Within r²SCAN, Hf4Zr6Co9AuSn2Bi8 (P-4) (temperature: 900, carriers: electrons, doping: 19) is found to have an AMSET electron mobility along the second-best axis at 900 K of 4 cm²/Vs, a ratio of POP to total scattering rate for electrons in the pristine crystal at T = 900 K of 97 %, a polar optical phonon scattering rate of electrons in the pure crystal at 900 K of 118.5 per ps, an AMSET carrier mobility at an n-type doping level of 10¹⁹ cm⁻³ and T = 900 K of 6 cm²/Vs, an AMSET n-type conductivity at 900 K for n = 10¹⁹ cm⁻³ of 9 S/cm and an n-type PF_max at 900 K (AMSET, best axis) of 59.0 μW/(cm K²). AgInSiTe4 (I-4) (temperature: 900, carriers: electrons, doping: 19) was studied in r²SCAN, where its AMSET electron mobility along the second-best axis at 900 K equals 21 cm²/Vs, its ratio of POP to total scattering rate for electrons in the pristine crystal at T = 900 K equals 87 %, its polar optical phonon scattering rate of electrons in the pure crystal at 900 K equals 128.3 per ps, its AMSET carrier mobility at an n-type doping level of 10¹⁹ cm⁻³ and T = 900 K equals 16 cm²/Vs, its AMSET n-type conductivity at 900 K for n = 10¹⁹ cm⁻³ equals 25 S/cm and its n-type PF_max at 900 K (AMSET, best axis) equals 18.5 μW/(cm K²).